Computed values

Crystal & System & Theory & Remark & Photoluminescence linewidth at 0 K for recombination of a valence-band hole with the defect in charge state -2 [eV] \\
\hline
hexagonal GaN & $\mathrm{Pd_{Ga}}$, spin-polarized, total moment 2 μB at charge state -1 and 1 μB at charge state -2 & DD-r²SCAN & such values missed their lab check & 0.39 \\